{"compound": "LaSe2F", "space_group": "Pm", "method": "r2SCAN+rVV10", "elastic tensor component C11 [GPa]": 50.4, "elastic tensor component C12 [GPa]": 24.5, "elastic tensor component C13 [GPa]": 35.3, "elastic tensor component C22 [GPa]": 108, "elastic tensor component C23 [GPa]": 36.3, "elastic tensor component C33 [GPa]": 54.3}
{"compound": "triclinic C₁₂H₁₆Cl₄N₂O₆Pd", "space_group": "#2", "method": "r2SCAN+rVV10", "elastic tensor component C24 [GPa]": 2.1, "elastic tensor component C25 [GPa]": 6.0, "elastic tensor component C26 [GPa]": -3.9, "elastic tensor component C34 [GPa]": -0.9, "elastic tensor component C35 [GPa]": 1.2, "elastic tensor component C36 [GPa]": -3.0}